{"compound": "Sr and Zr co-doped wurtzite GaN (4.17% and 4.17% of cation sites, respectively)", "system": "fully relaxed, single Ga₄₄Sr₂Zr₂N₄₈ SQS, single domain", "method": "PBEsol", "remark": "not checked against measurements", "elastic stiffness coefficient c11 (Voigt notation) [GPa]": 303, "elastic stiffness coefficient c12 (Voigt notation) [GPa]": 127, "elastic stiffness coefficient c13 (Voigt notation) [GPa]": 100, "elastic stiffness coefficient c33 (Voigt notation) [GPa]": 318, "elastic stiffness coefficient c44 (Voigt notation) [GPa]": 80}
{"compound": "polar orthorhombic Hf₀.₅Zr₀.₅O₂ (space group Pca2_1) with 6.25% of the cations replaced by Y and 6.25% by Ta", "system": "0 GPa, Hf₁₄Zr₁₄Y₂Ta₂O₆₄ quasirandom supercell, single configuration, single domain, 1-axis on the long axis, 3-axis on the polarization vector as defined from cubic fluorite", "method": "HSE06", "remark": "not checked against measurements", "elastic stiffness coefficient c11 (Voigt notation) [GPa]": 351, "elastic stiffness coefficient c22 (Voigt notation) [GPa]": 405, "elastic stiffness coefficient c33 (Voigt notation) [GPa]": 396, "elastic stiffness coefficient c23 (Voigt notation) [GPa]": 130, "elastic stiffness coefficient c13 (Voigt notation) [GPa]": 101, "elastic stiffness coefficient c12 (Voigt notation) [GPa]": 135}
{"compound": "polar o-ZrO₂ with 6.25% of the cations replaced by Y and 1.56% of the O sites left vacant as compensation", "system": "coherently strained (001) film, +2% biaxial, disorder represented by one Zr₃₀Y₂O₆₃ quasirandom cell, single ferroelectric domain, 1-axis long, 3-axis parallel to the fluorite-referenced polarization", "method": "r²SCAN+rVV10", "remark": "not checked against measurements", "elastic stiffness coefficient c11 (Voigt notation) [GPa]": 246, "elastic stiffness coefficient c22 (Voigt notation) [GPa]": 347, "elastic stiffness coefficient c33 (Voigt notation) [GPa]": 336, "elastic stiffness coefficient c23 (Voigt notation) [GPa]": 106, "elastic stiffness coefficient c13 (Voigt notation) [GPa]": 74, "elastic stiffness coefficient c12 (Voigt notation) [GPa]": 76}
{"compound": "polar orthorhombic (Pca21) ZrO₂ with Ti on 6.25% of the cation sites", "system": "coherently strained (001) film, 0% biaxial, disorder represented by one Zr₃₀Ti₂O₆₄ quasirandom cell, single ferroelectric domain, 1-axis long, 3-axis parallel to the fluorite-referenced polarization", "method": "r2SCAN", "remark": "not checked against measurements", "elastic stiffness coefficient c11 (Voigt notation) [GPa]": 281, "elastic stiffness coefficient c22 (Voigt notation) [GPa]": 365, "elastic stiffness coefficient c33 (Voigt notation) [GPa]": 366, "elastic stiffness coefficient c23 (Voigt notation) [GPa]": 110, "elastic stiffness coefficient c13 (Voigt notation) [GPa]": 69, "elastic stiffness coefficient c12 (Voigt notation) [GPa]": 96}
{"compound": "polar orthorhombic (space group No. 29) ZrO₂ co-substituted with Al (3.12% of cation sites) and Sc (3.12% of cation sites) plus compensating O-site vacancies (1.56% of O sites)", "system": "0 GPa, Zr₃₀AlScO₆₃ quasirandom supercell, single configuration, single domain, 1-axis on the long axis, 3-axis on the polarization vector as defined from cubic fluorite", "method": "LDA", "remark": "not checked against measurements", "elastic stiffness coefficient c11 (Voigt notation) [GPa]": 369, "elastic stiffness coefficient c22 (Voigt notation) [GPa]": 389, "elastic stiffness coefficient c33 (Voigt notation) [GPa]": 384, "elastic stiffness coefficient c23 (Voigt notation) [GPa]": 135, "elastic stiffness coefficient c13 (Voigt notation) [GPa]": 124, "elastic stiffness coefficient c12 (Voigt notation) [GPa]": 158}
{"compound": "wurtzite Al0.67Sc0.33N with Y on 16.7% of the cation sites", "system": "(0001) film at 0% biaxial strain, one quasi-random Al24Sc16Y8N48 cell, single domain", "method": "r2SCAN", "remark": "not checked against measurements", "elastic stiffness coefficient c11 (Voigt notation) [GPa]": 254, "elastic stiffness coefficient c12 (Voigt notation) [GPa]": 145, "elastic stiffness coefficient c13 (Voigt notation) [GPa]": 128, "elastic stiffness coefficient c33 (Voigt notation) [GPa]": 170, "elastic stiffness coefficient c44 (Voigt notation) [GPa]": 94}
{"compound": "Mg and Zr co-doped wurtzite AlN (8.33% and 8.33% of cation sites, respectively)", "system": "fully relaxed, single Al₄₀Mg₄Zr₄N₄₈ SQS, single domain", "method": "HSE06", "remark": "not checked against measurements", "elastic stiffness coefficient c11 (Voigt notation) [GPa]": 354, "elastic stiffness coefficient c12 (Voigt notation) [GPa]": 142, "elastic stiffness coefficient c13 (Voigt notation) [GPa]": 117, "elastic stiffness coefficient c33 (Voigt notation) [GPa]": 300, "elastic stiffness coefficient c44 (Voigt notation) [GPa]": 109}
{"compound": "Li and Ta co-doped wurtzite AlN (4.17% and 4.17% of cation sites, respectively)", "system": "fully relaxed, single Al₄₄Li₂Ta₂N₄₈ SQS, single domain", "method": "HSE06", "remark": "not checked against measurements", "elastic stiffness coefficient c11 (Voigt notation) [GPa]": 373, "elastic stiffness coefficient c12 (Voigt notation) [GPa]": 137, "elastic stiffness coefficient c13 (Voigt notation) [GPa]": 111, "elastic stiffness coefficient c33 (Voigt notation) [GPa]": 324, "elastic stiffness coefficient c44 (Voigt notation) [GPa]": 114}
{"compound": "wurtzite AlN doped with 33.3% La on the cation sites", "system": "single-domain (0001) epitaxial film, +2% biaxial strain, alloy modeled by one Al₃₂La₁₆N₄₈ SQS", "method": "r2SCAN", "remark": "not checked against measurements", "elastic stiffness coefficient c11 (Voigt notation) [GPa]": 172, "elastic stiffness coefficient c12 (Voigt notation) [GPa]": 94, "elastic stiffness coefficient c13 (Voigt notation) [GPa]": 96, "elastic stiffness coefficient c33 (Voigt notation) [GPa]": 225, "elastic stiffness coefficient c44 (Voigt notation) [GPa]": 50}
{"compound": "polar orthorhombic (Pca21) Hf₀.₅Zr₀.₅O₂ with Ce on 6.25% of the cation sites", "system": "coherently strained (111) film, +1% biaxial, disorder represented by one Hf₁₅Zr₁₅Ce₂O₆₄ quasirandom cell, single ferroelectric domain, 1-axis long, 3-axis parallel to the fluorite-referenced polarization", "method": "LDA", "remark": "not checked against measurements", "elastic stiffness coefficient c11 (Voigt notation) [GPa]": 376, "elastic stiffness coefficient c22 (Voigt notation) [GPa]": 392, "elastic stiffness coefficient c33 (Voigt notation) [GPa]": 379, "elastic stiffness coefficient c23 (Voigt notation) [GPa]": 133, "elastic stiffness coefficient c13 (Voigt notation) [GPa]": 121, "elastic stiffness coefficient c12 (Voigt notation) [GPa]": 152}
{"compound": "polar o-Hf₀.₅Zr₀.₅O₂ with 3.12% of the cations replaced by Mg and 1.56% of the O sites left vacant as compensation", "system": "coherently strained (111) film, +2% biaxial, disorder represented by one Zr₁₆Hf₁₅MgO₆₃ quasirandom cell, single ferroelectric domain, 1-axis long, 3-axis parallel to the fluorite-referenced polarization", "method": "r²SCAN+rVV10", "remark": "not checked against measurements", "elastic stiffness coefficient c11 (Voigt notation) [GPa]": 288, "elastic stiffness coefficient c22 (Voigt notation) [GPa]": 372, "elastic stiffness coefficient c33 (Voigt notation) [GPa]": 377, "elastic stiffness coefficient c23 (Voigt notation) [GPa]": 114, "elastic stiffness coefficient c13 (Voigt notation) [GPa]": 78, "elastic stiffness coefficient c12 (Voigt notation) [GPa]": 102}
{"compound": "wurtzite ZnO doped with 25% Ca on the cation sites", "system": "single-domain (0001) epitaxial film, 0% biaxial strain, alloy modeled by one Zn₃₆Ca₁₂O₄₈ SQS", "method": "PBEsol", "remark": "not checked against measurements", "elastic stiffness coefficient c11 (Voigt notation) [GPa]": 168, "elastic stiffness coefficient c12 (Voigt notation) [GPa]": 109, "elastic stiffness coefficient c13 (Voigt notation) [GPa]": 97, "elastic stiffness coefficient c33 (Voigt notation) [GPa]": 134, "elastic stiffness coefficient c44 (Voigt notation) [GPa]": 33}